DFT results

Crystal  System  Theory  Remark  Result
slab of Ge(111) whose top-layer atoms are each capped with one H  etch step (*Ge)3GeH + N2O(g) → (*Ge)2GeH-O-*Ge + N2(g) (N2O inserting O into the Ge-Ge back bond), 1.25 nm² cell  HSE06-D3(BJ)//r²SCAN+rVV10  its k-points omit Γ, so the gap may be too wide  calculated gap of the thin slab with its surface states (before the step) 1.82 eV; highest occupied level of the slab (before the step, relative to vacuum) -4.86 eV; lowest unoccupied level of the slab (before the step, relative to vacuum) -3.04 eV; calculated gap of the thin slab with its surface states (at the transition state) 0.86 eV; calculated gap of the thin slab with its surface states (after the step, with any gaseous product gone) 1.92 eV; highest occupied level of the slab (after the step, with any gaseous product gone, relative to vacuum) -5.06 eV
α-cristobalite SiO2(101) surface with 4.9 NH2 groups per nm²  etch step (*O)3SiF + HF(g) + NH3(g) → (*O)2SiF2 + *OH + NH3(g) (HF breaking the Si-O back bond, with NH3 as the proton's relay), 1.63 nm² cell  HSE06-D3(BJ)//r²SCAN+rVV10  the surface is metastable, as it has a lower form  calculated gap of the thin slab with its surface states (before the step) 5.92 eV; highest occupied level of the slab (before the step, relative to vacuum) -6.62 eV; lowest unoccupied level of the slab (before the step, relative to vacuum) -0.70 eV; calculated gap of the thin slab with its surface states (after the step, with any gaseous product gone) 5.97 eV; highest occupied level of the slab (after the step, with any gaseous product gone, relative to vacuum) -6.76 eV; lowest unoccupied level of the slab (after the step, with any gaseous product gone, relative to vacuum) -0.79 eV
slab of Si(111) in which every first-layer atom is bonded to one OH  etch step (*Si)3Si(OH) + H2O(g) + H2O(g) → (*Si)2Si(OH)2 + *SiH + H2O(g) (H2O breaking the Si-Si back bond, with a second H2O as the proton's relay), 1.15 nm² cell  r²SCAN+rVV10  its k-points omit Γ, so the gap may be too wide; the saddle covers only a later part of the step  calculated gap of the thin slab with its surface states (at the transition state) 1.25 eV
2×1-reconstructed Si(001) surface with its top layer of Ge, otherwise clean  reaction SbH* → Sb* + H* (decomposition of an adsorbed fragment; the group's H moves to a surface Ge atom that is two bonds from its site) bridging the two atoms of one dimer (Ge and Ge), 2.36 nm² cell  HSE06-D3(BJ)//r²SCAN+rVV10  its k-points omit Γ, so the gap may be too wide  calculated gap of the thin slab with its surface states (before the step) 1.04 eV; highest occupied level of the slab (before the step, relative to vacuum) -5.18 eV; lowest unoccupied level of the slab (before the step, relative to vacuum) -4.13 eV; calculated gap of the thin slab with its surface states (at the transition state) 0.58 eV
hydroxylated m-HfO2(-111) with 2.3 terminal and 2.3 bridging OH per nm²  reaction O-H* + O-SiH2(NEt2)* → (O)2SiH2* + HNEt2 (later ligand exchange; following O-H* + SiH2(NEt2)2 → O-SiH2(NEt2)* + HNEt2; the grafted Si is bonded to one O of the surface), 1.31 nm² cell  HSE06-D3(BJ)//r²SCAN+rVV10  other bonds change too  calculated gap of the thin slab with its surface states (at the transition state) 5.26 eV; calculated gap of the thin slab with its surface states (after the step, with any gaseous product gone) 5.70 eV; highest occupied level of the slab (after the step, with any gaseous product gone, relative to vacuum) -7.56 eV; lowest unoccupied level of the slab (after the step, with any gaseous product gone, relative to vacuum) -1.87 eV
F/NH-terminated β-Si3N4(0001) (6.0 F/nm², 6.0 NH/nm²)  etch step (*N)SiF3 + HF(g) → *NH + SiF4(g) (HF breaking the last Si-N back bond; once the site has reacted with 2 HF), 1.50 nm² cell  HSE06-D3(BJ)//r²SCAN+rVV10  one edge is a state of the slab's back  calculated gap of the thin slab with its surface states (before the step) 4.99 eV; highest occupied level of the slab (before the step, relative to vacuum) -7.04 eV; lowest unoccupied level of the slab (before the step, relative to vacuum) -2.06 eV; calculated gap of the thin slab with its surface states (after the step, with any gaseous product gone) 5.03 eV; highest occupied level of the slab (after the step, with any gaseous product gone, relative to vacuum) -6.73 eV; lowest unoccupied level of the slab (after the step, with any gaseous product gone, relative to vacuum) -1.70 eV
pristine (110) facet of rutile-phase SnO2  etch step SF4(g) → F (on 1 Sn) + SF3 (on 1 O) (SF4 breaking its S-F bond), 1.29 nm² cell  HSE06-D3(BJ)//r²SCAN+rVV10  sensitive to the slab's thickness  calculated gap of the thin slab with its surface states (before the step) 2.37 eV; highest occupied level of the slab (before the step, relative to vacuum) -8.66 eV; lowest unoccupied level of the slab (before the step, relative to vacuum) -6.29 eV; calculated gap of the thin slab with its surface states (with the products adsorbed) 2.41 eV
(110) face of InP with no preadsorbed species  etch step HF(g) → F (on 1 In) + H (on 1 P) (HF splitting its H-F bond, starting over In and P), 1.47 nm² cell  HSE06-D3(BJ)//r²SCAN+rVV10  its k-points omit Γ, so the gap may be too wide  calculated gap of the thin slab with its surface states (before the step) 2.25 eV; highest occupied level of the slab (before the step, relative to vacuum) -5.86 eV; lowest unoccupied level of the slab (before the step, relative to vacuum) -3.61 eV; calculated gap of the thin slab with its surface states (at the transition state) 2.24 eV; calculated gap of the thin slab with its surface states (with the products adsorbed) 2.24 eV
otherwise clean GaP(110)  reaction PH2* + H* → PH* + H2(g) (elimination from an adsorbed fragment; the group's H leaves with the other site's H, and its P atom bonds to that site) at two bonded surface atoms (Ga-PH2 and P-H), 1.25 nm² cell  r²SCAN+rVV10  its k-points omit Γ, so the gap may be too wide; the surface rearranged as it relaxed  calculated gap of the thin slab with its surface states (before the step) 1.91 eV
amorphous Si2N2O surface bearing 1.7 NH2 groups, 3.4 OH groups and 3.4 NH groups per square nanometer  etch step (*N)(*O)2Si(OH) + H2O(g) → (*N)(*O)Si(OH)2 + *OH (H2O breaking the Si-O back bond), at the Si that starts bonded to O at 1.62, O at 1.63, O at 1.63 and N at 1.71 Å, whose 1.63 Å bond breaks, 1.18 nm² cell  HSE06-D3(BJ)//r²SCAN+rVV10  one patch of a glass that a learned potential made; one site of one small amorphous model; the surface is metastable, as it has a lower form  calculated gap of the thin slab with its surface states (before the step) 5.24 eV; highest occupied level of the slab (before the step, relative to vacuum) -6.43 eV; lowest unoccupied level of the slab (before the step, relative to vacuum) -1.19 eV
(110) face of GaAs with no preadsorbed species  etch step *AsH + HCl(g) → Cl (on 1 Ga) + *AsH-H (HCl splitting its H-Cl bond; once the site has reacted with 1 HCl), 1.35 nm² cell  HSE06-D3(BJ)//r²SCAN+rVV10  its k-points omit Γ, so the gap may be too wide  calculated gap of the thin slab with its surface states (before the step) 2.06 eV; highest occupied level of the slab (before the step, relative to vacuum) -5.94 eV; lowest unoccupied level of the slab (before the step, relative to vacuum) -3.88 eV; calculated gap of the thin slab with its surface states (at the transition state) 2.07 eV; calculated gap of the thin slab with its surface states (with the products adsorbed) 2.07 eV